Calculated properties

Crystal, Space group, System, observed, Method, Remark, Result
RuBa₂N₂, I4/mmm, -, -, r2SCAN, -, cell length a 4.165 Å; cell parameter along the c axis 13.08 Å
zinc-blende indium(III) nitride, -, "nickel atom occupying an indium lattice site, site fraction 1/16", -, r2SCAN, -, "cell length a 4.964 Å; doped-site bond distance d_avg, averaged over the 4 nearest neighbours 1.970 Å; relative change in volume per atom -2.105 %"
RbAg3S2, C2/m, "P substituting for S (site 2 of 2), 1 in 12", -, PBEsol, -, "cell length a 15.85 Å; length of lattice vector b 4.197 Å; cell parameter along the c axis 8.758 Å; doped-site bond distance d_avg, averaged over the 4 nearest neighbours 2.446 Å; relative change in volume per atom 0.350 %"
Ta₂MgN₄, Cmcm, -, -, r2SCAN, -, cell length a 3.017 Å; length of lattice vector b 9.893 Å; cell parameter along the c axis 10.42 Å
CdSrRb₂As₂, P4̄m2, "lithium atom occupying a cadmium lattice site, site fraction 1/4", -, r2SCAN, -, "cell length a 4.996 Å; cell parameter along the c axis 8.166 Å; doped-site bond distance d_avg, averaged over the 4 nearest neighbours 3.048 Å; relative change in volume per atom 0.945 %"
AlGaBN₃, P2₁, -, -, r2SCAN, -, cell length a 5.117 Å; length of lattice vector b 4.739 Å; cell parameter along the c axis 5.125 Å
Cr₂ZnGeO₆, R3, -, -, r2SCAN, -, cell length a 5.002 Å; cell parameter along the c axis 13.54 Å
Bi2CuO4, P4/ncc, "Si substituting for Cu, 1 in 4", -, r2SCAN, not the ground state, "cell length a 8.520 Å; cell parameter along the c axis 5.855 Å; doped-site bond distance d_avg, averaged over the 4 nearest neighbours 1.710 Å; relative change in volume per atom 0.665 %"
2H-niobium disulphide, P6₃/mmc, "bromine atom occupying a sulfur lattice site, doped with 2.78% bromine", -, r²SCAN+rVV10, -, "cell length a 3.342 Å; cell parameter along the c axis 12.14 Å; doped-site bond distance d_avg, averaged over the 3 nearest neighbours 2.706 Å; relative change in volume per atom 1.071 %"
TlBiF₆, R3̄, "tin atom occupying a bismuth lattice site, site fraction 1/4", -, r2SCAN, -, "cell length a 5.383 Å; cell parameter along the c axis 16.09 Å; doped-site bond distance d_avg, averaged over the 6 nearest neighbours 1.996 Å; relative change in volume per atom -1.069 %"
RuAlO4, P21/c, -, -, r2SCAN, -, cell length a 5.354 Å; length of lattice vector b 4.497 Å; cell parameter along the c axis 5.382 Å
ilmenite-type VCuO₃, R3̄, "gallium atom occupying a copper lattice site, site fraction 1/8", -, r2SCAN, -, "cell length a 4.959 Å; cell parameter along the c axis 13.88 Å; doped-site bond distance d_avg, averaged over the 6 nearest neighbours 2.013 Å; relative change in volume per atom -0.402 %"
Pb₆SeTe₅, Pmmm, "antimony atom occupying a tellurium lattice site (site 3 of 3), site fraction 1/10", -, r2SCAN, -, "cell length a 4.547 Å; length of lattice vector b 6.460 Å; cell parameter along the c axis 13.75 Å; doped-site bond distance d_avg, averaged over the 6 nearest neighbours 3.184 Å; relative change in volume per atom -0.966 %"
zirconium orthogermanate (ZrGeO₄), C2/c, "ruthenium atom occupying a zirconium lattice site, site fraction 1/4", -, r2SCAN, -, "cell length a 6.825 Å; length of lattice vector b 10.71 Å; cell parameter along the c axis 4.910 Å; doped-site bond distance d_avg, averaged over the 8 nearest neighbours 2.250 Å; relative change in volume per atom 0.134 %"
CuAg₂SiS₄, I4̄, "aluminum atom occupying a silicon lattice site, site fraction 1/4", -, r2SCAN, -, "cell length a 5.584 Å; cell parameter along the c axis 10.39 Å; doped-site bond distance d_avg, averaged over the 4 nearest neighbours 2.244 Å; relative change in volume per atom 0.598 %"
ordered CdS₀.₂₅Se₀.₅Te₀.₂₅, Amm2, "oxygen atom occupying a sulfur lattice site, site fraction 1/4", -, r2SCAN, -, "cell length a 4.326 Å; length of lattice vector b 8.683 Å; cell parameter along the c axis 12.22 Å; doped-site bond distance d_avg, averaged over the 4 nearest neighbours 2.279 Å; relative change in volume per atom -2.630 %"
CuPd₂Pt₆, P6̄m2, "gallium atom occupying a platinum lattice site (next to 3 Cu and 9 Pt), doped with 4.17% gallium", -, r2SCAN, -, "cell length a 2.723 Å; cell parameter along the c axis 21.00 Å; doped-site bond distance d_avg, averaged over the 12 nearest neighbours 2.723 Å; relative change in volume per atom -0.281 %"
Ni₄SrO₈, R3̄m, "silicon atom occupying an oxygen lattice site (site 1 of 2), site fraction 1/16", -, PBEsol, -, "cell length a 5.643 Å; cell parameter along the c axis 17.89 Å; doped-site bond distance d_avg, averaged over the 3 nearest neighbours 1.656 Å; relative change in volume per atom 1.495 %"
AlLa₂SrO, P2/m, -, -, r2SCAN, -, cell length a 5.064 Å; length of lattice vector b 5.081 Å; cell parameter along the c axis 5.066 Å
indium monobismuthide (InBi), F4̄3m, -, -, r2SCAN, -, cell length a 6.758 Å; mass density 6.968 g/cm^3; ⟨d_NN⟩ 2.926 Å; average nearest-neighbor distance around Bi (CN = 4) 2.926 Å
Fe3As, Pm-3n, -, -, r2SCAN, -, cell length a 4.625 Å
ordered In₀.₂₅Al₀.₇₅As, Pmm2, "mercury atom occupying an aluminum lattice site (site 2 of 2), site fraction 1/12", -, r2SCAN, -, "cell length a 4.102 Å; length of lattice vector b 8.190 Å; cell parameter along the c axis 5.818 Å; doped-site bond distance d_avg, averaged over the 4 nearest neighbours 2.617 Å; relative change in volume per atom 1.247 %"
Ge₂VF₈, C2/m, -, -, r²SCAN+D3(BJ), -, cell length a 13.62 Å; length of lattice vector b 5.290 Å; cell parameter along the c axis 4.903 Å
MnBaP₂S₈, P3̄, "titanium atom occupying a phosphorus lattice site, site fraction 1/6", -, r2SCAN, -, "cell length a 5.927 Å; cell parameter along the c axis 8.634 Å; doped-site bond distance d_avg, averaged over the 4 nearest neighbours 2.254 Å; relative change in volume per atom 1.170 %"
CdCs₃H₅, I4/mcm, "barium atom occupying a cesium lattice site (8-fold site), site fraction 1/24", -, r2SCAN, -, "cell length a 8.373 Å; cell parameter along the c axis 12.61 Å; doped-site bond distance d_avg, averaged over the 8 nearest neighbours 2.839 Å; relative change in volume per atom -0.816 %"
ordered In₀.₈₇₅Ga₀.₁₂₅As₀.₇₅Sb₀.₂₅, Pm, -, -, r2SCAN, -, cell length a 10.68 Å; length of lattice vector b 4.358 Å; cell parameter along the c axis 10.70 Å
BiUTe, P4/nmm, -, "a = 4.434, c = 9.157 Å (ZrSiS type)", PBEsol, -, cell length a 4.350 Å; cell parameter along the c axis 8.918 Å
Al₄CuNi₃, Pmmm, -, -, r2SCAN, -, cell length a 2.891 Å; length of lattice vector b 4.074 Å; cell parameter along the c axis 8.149 Å
Ni, Fm-3m, "Hf substituting for Ni, 1 in 27", -, r2SCAN, -, "cell length a 3.514 Å; doped-site bond distance d_avg, averaged over the 12 nearest neighbours 2.531 Å; relative change in volume per atom 3.069 %"
TaSi2, P3212, "Sr substituting for Ta, 1 in 9", -, r2SCAN, -, "cell length a 4.838 Å; cell parameter along the c axis 6.702 Å; doped-site bond distance d_avg, averaged over the 10 nearest neighbours 2.851 Å; relative change in volume per atom 4.685 %"
IrTa₄, I4/m, "copper atom occupying an iridium lattice site, site fraction 1/5", -, r2SCAN, -, "cell length a 7.197 Å; cell parameter along the c axis 3.310 Å; doped-site bond distance d_avg, averaged over the 8 nearest neighbours 2.786 Å; relative change in volume per atom -0.089 %"
ordered Ga₀.₆₂₅Al₀.₃₇₅Sb, Pm, "zinc atom occupying an aluminum lattice site (site 2 of 2), site fraction 1/6", -, r2SCAN, -, "cell length a 7.522 Å; length of lattice vector b 8.700 Å; cell parameter along the c axis 7.523 Å; doped-site bond distance d_avg, averaged over the 4 nearest neighbours 2.625 Å; relative change in volume per atom -0.446 %"